r²SCAN run on CO2 (P6422) finished: formation energy = -0.7 eV per atom
optB88-vdW run on Sc2BAl3N6 (Cm) (remark: doubtful: it includes the strain energy of another functional's geometry) finished: formation energy = -1.7 eV per atom
PW91 run on intermetallic V9Zr (P-6m2) (remark: doubtful: it includes the strain energy of another functional's geometry) finished: formation energy = 0.3 eV per atom
MACE-MPA-0 (machine-learned potential) run on NaSnNbBiO6 (F-43m) finished: formation energy = -1.7 eV per atom
PET-MAD-S 1.6 (machine-learned potential) run on hafnium zirconium nitride Hf3Zr4N7 (Immm) finished: formation energy = -2.0 eV per atom
GGA-PBE run on magnesium copper zinc oxide MgCu2ZnO4 (Pmmm) finished: formation energy = -1.2 eV per atom
WC run on strontium cadmium sulfide SrCd2S3 (Cmmm) finished: formation energy = -0.9 eV per atom
PET-OMAD-S (machine-learned potential) run on Si2CSn (Pmm2) finished: formation energy = 0.4 eV per atom
r²SCAN run on intermetallic CaZrRh2In10 (Pmmm) (remark: doubtful: it includes the strain energy of another functional's geometry) finished: formation energy = -0.4 eV per atom
PET-OMat-S (machine-learned potential) run on intermetallic TiTa6 (R-3) finished: formation energy = 0.0 eV per atom
MS2 run on lutetium lead tantalum oxide LuPb2TaO6 (R3) (remark: doubtful: it includes the strain energy of another functional's geometry) finished: formation energy = -2.4 eV per atom
r²SCAN run on Al3As2Sb (P3m1) (remark: doubtful: it includes the strain energy of another functional's geometry) finished: formation energy = -0.5 eV per atom